fluorinated α-Al$_{2}$O$_{3}$(0001) with 10.2 F/nm², reaction Al(Me2amd)2* + F* + H(Me2amd)(g) → Al(Me2amd)3* + HF(g) (Me2amd = N,N'-dimethylacetamidinate) at a top Al atom (originally bonded to 3 F and 3 O), reconstructed surface, 1.37 nm² cell | rev-vdW-DF2//r²SCAN+rVV10 (remark: not checked against measurements; a state may be metastable; the surface has many rebuilt forms, and lower ones may exist) | reaction energy of the ligand's uptake: 1.24 eV
fluorine-terminated m-ZrO$_{2}$(-111) with a F surface density of 18.0 nm⁻², reaction Zr* + F* + Zn(C2H5)2(g) → Zr(C2H5)* + ZnF(C2H5)(g) at a top Zr atom (originally bonded to 6 F; already out on the surface, 6.4 Å from its lattice site), reconstructed surface, 1.33 nm² cell | HSE06-D3(BJ)//r²SCAN+rVV10 (remark: not checked against measurements; includes a rearrangement of the surface; the surface has many rebuilt forms, and lower ones may exist; the surface is metastable, as it has a lower form) | reaction energy of the ligand's uptake: 1.20 eV
amorphous-state HfOF$_{2}$, reaction Hf* + CO(g) → Hf(CO)* at a top Hf atom (originally bonded to 6 F), 1.39 nm² slab cell | ωB97M-V//r²SCAN+rVV10 (remark: not checked against measurements; a state may be metastable; one site of one small amorphous model) | reaction energy of the ligand's uptake: -0.47 eV